Computed values

1. rhombohedral CdAt₂ [R3̄m, no. 166], nanosheet, 4-layer slab: r²SCAN+D3(BJ) EA 4.00 eV